## In3PAs2 (I4/mmm, tetragonal)
MACE-MPA-0 (machine-learned potential) results
energy of formation: -0.03 eV per atom

## Co2GaGe (Fm-3m), +1.5% biaxial strain in the (001) plane
WC results
net moment: 0.31 μB per atom

## Al3ScO6 (R-3, rhombohedral)
mTASK results
remark: doubtful
hole mass (harmonic mean over directions): 3.669 m_e

## Ga2AlPAs2 (P3m1, trigonal)
PBEsol results
lowest optical phonon at the zone centre (negative if imaginary): 56.79 cm⁻¹
mean lattice thermal conductivity at 300 K: 30.77 W/(m K)
lattice thermal conductivity across the c axis at 300 K: 33.38 W/(m K)
lattice thermal conductivity along the c axis at 300 K: 25.55 W/(m K)
mean lattice thermal conductivity at 300 K with a single isotope of each element: 31.22 W/(m K)

## LuHBr (R-3m, rhombohedral), lattice fixed to that of LuHCl
rVV10 results
lowest optical phonon at the zone centre (negative if imaginary): 63.88 cm⁻¹

## Cs3Ag3P2 (R-3m, rhombohedral)
HSE06 results
computed smallest direct gap: 2.141 eV

## rhombohedral graphite (C) (R-3m), at 4.5 GPa
GFN1-xTB (tight binding) results
remark: doubtful: the k-mesh, or the interpolation on it, may be too coarse; without LO-TO splitting
top optical phonon: 1506 cm⁻¹
experimental value: C (diamond, Fd-3m) at ambient pressure: highest zone-centre phonon = 1332 cm⁻¹ (single crystal, Raman)

## TiSnGe2O8 (Imm2)
PBEsol results
remark: without LO-TO splitting
top optical phonon: 800 cm⁻¹

## LaAgPt2Zn2 (Cccm, orthorhombic)
PBEsol results
remark: doubtful
density of states within about 0.4 eV of the Fermi level: 0.433 states/eV per atom

## SrPtGe2Si (I4mm, tetragonal)
r²SCAN results
resistivity at 300 K: 20.0 μΩ cm

## MgVRh2 (P4/mmm, tetragonal)
optB86b-vdW results
computed band gap: 0.00 eV

## NbTiC2 (Pmmn, orthorhombic)
r²SCAN results
resistivity at 300 K: 21.4 μΩ cm